First-principles data

With PBEsol, we obtain for AgCu4In3 (space group P3m1) a density of 8.751 g/cm³, a mean distance to the nearest neighbour of 2.642 Å, a lattice constant a of 3.004 Å and a mean distance from the Ag site to its 6 nearest neighbours of 2.662 Å.
Calculations on AuCuSb (space group P213) with PBEsol yield a density of 11.08 g/cm³, a mean distance to the nearest neighbour of 2.638 Å, a lattice constant a of 6.119 Å and a mean distance from the Cu site to its 4 nearest neighbours of 2.646 Å.